Calculated properties

- CoPt₃Fe₂ (space group No. 12): r2SCAN meta-GGA volume 13.8 Å³ per atom
- ThCd₂S₄ (space group No. 65): DFT-LDA (remark: doubtful: it includes the strain energy of another functional's geometry) energy of formation -1.09 eV per atom
- NbZrN₂ (space group No. 123), shear strain of +3.38% between the [110] and [001] directions: optB88-vdW density of states within about 0.2 eV of the Fermi level 0.464 states/eV per atom, mean Fermi velocity 7.991 10⁵ m/s, energy relative to the unstrained cell 3.885 meV/atom, shear stress 3.442 GPa
- ordered Mo₀.₇₅W₀.₂₅O₃ (space group No. 8): r2SCAN meta-GGA computed band gap 1.53 eV
- NbNaS₂ (space group No. 187): r2SCAN meta-GGA mean lattice thermal conductivity at 300 K 14.71 W/(m K), lattice thermal conductivity across the c axis at 300 K 19.38 W/(m K), lattice thermal conductivity along the c axis at 300 K 5.351 W/(m K), mean lattice thermal conductivity at 300 K with a single isotope of each element 14.77 W/(m K)
- Fe₅Mo (space group No. 12): vdW-DF-cx net moment 1.69 μB per atom
- NaIn2SbTe2 (space group I-4m2): r2SCAN meta-GGA (remark: without LO-TO splitting) top optical phonon 187 cm⁻¹
- Ag₅Au (space group No. 123): rSCAN (remark: doubtful: it includes the strain energy of another functional's geometry) energy of formation -0.03 eV per atom
- Ca4TaSbN6 (space group C2): r2SCAN meta-GGA volume 15.7 Å³ per atom
- Ru₃Ni (space group No. 12): HSE06 hybrid DFT transverse speed of sound in a polycrystal 3.856 km/s, elastic Debye temperature 547.8 K
- Sr₂SeH₂ (space group No. 139), shear strain of +4.5% between the [110] and [001] directions: DFT (PBEsol) energy relative to the unstrained cell 2.291 meV/atom, shear stress 0.852 GPa
- ZnTe (space group No. 216), biaxially strained by -1.5% in the (001) plane: DD-RSH-CAM computed smallest direct gap 2.640 eV [experimental value: unstrained ZnTe (cubic, F-43m): band gap = 2.26 eV (300 K)]
- ordered LiSe₀.₇₅S₀.₂₅ (space group No. 156), shear strain of +3.6% between the [0001] and [112̄0] directions: MACE-MPA-0 (machine-learned potential) energy relative to the unstrained cell 0.206 meV/atom, shear stress -0.105 GPa
- ordered Ge₀.₂₅Si₀.₇₅ (space group No. 59), biaxially strained by +1.5% in the (001) plane: r2SCAN meta-GGA energy relative to the unstrained cell 4.781 meV/atom, mean in-plane stress, positive in tension 2.517 GPa
- NbLaBa₂O₆ (space group No. 12): r2SCAN meta-GGA mean electronic relative permittivity 4.489, long-wavelength refractive index (mean over directions) 2.119
- LaZn₃Ca₂ (space group No. 123): DFT (PBEsol) energy of formation -0.23 eV per atom